Calculated properties

DFT (PBEsol) predicts that Cs3RbCu2P2 (#6) has a formation energy per atom of -0.29 eV atom⁻¹.

DFT (r2SCAN) predicts that TiPtS3Se (#156) has an electronic DOS in a window of about ±0.2 eV centered on the Fermi energy of 0.603 states/eV per atom, a DOS spin polarization near E_F of 44.80 % and a maximum atom-resolved spin moment of 0.264 μ_B.

PET-MAD-S 1.6 (machine-learned potential) predicts that GeSiO4 (Cmmm) (+1% biaxial strain in the (001) plane) has an atomic volume of 8.7 Å³ per atom.

HISS predicts that BaSr2CaTe4 (P2/m) (-0.5% biaxial strain in the (100) plane) has a computed band-gap energy of 2.62 eV.

DFT-LDA predicts that CaHfN2 (#129) has a reciprocal of the direction-averaged inverse hole effective mass of 0.580 m0.

DFT (PBEsol) predicts that B3As2Sb (I-4m2) (+4.5% shear strain between [001] and [110]) has a strain energy of 12.05 meV/atom and a stress in shear of 5.717 GPa.

Experimentally, Na2S5 (Pnma) has a formation enthalpy of -410 kJ/mol (298.15 K). DFT (PBEsol) gives Na2S5 (#12) a formation energy per atom of -0.48 eV atom⁻¹.

r2SCAN+SOC predicts that Nb4Co3Ir (#139) (under uniaxial strain of -4.5% in the [110] direction) has an electronic DOS in a window of about ±0.2 eV centered on the Fermi energy of 0.936 states/eV per atom, a strain energy of 7.048 meV/atom and a uniaxial stress σ (positive in tension) of -3.163 GPa.